Calculated properties

At the HSE06 level, Cs3RbNa2BiAs (space group P3m1) shows an energy of formation of -0.38 eV/atom.
According to GAM, orthorhombic BaCd<sub>2</sub>Pd (space group Cmcm) (at the lattice parameters of BaMg<sub>2</sub>Pd) (remark: doubtful: the k-mesh, or the interpolation on it, may be too coarse) has a density of states within about 0.2 eV of the Fermi level of 0.526 states/eV per atom.